First-principles data

slab model of the orthorhombic Pca21 Hf0.5Zr0.5O2 (101) surface (free-standing, 4 cation layers), polar axis [001], Hf planes alternating with Zr planes, 1×2 cell, 1 × (O²⁻ adsorbed on the + face, O²⁻ removed from the − face) per 74 Å² cell by r2SCAN+rVV10 (remark: not checked against measurements; it may have no barrier to the lower form; only metastable) => polar displacement in the film's middle as a share of the bulk's (along the bulk's direction) 125 %, polar displacement of the cations relative to the anions in the film's middle (toward the positive face) 0.281 Å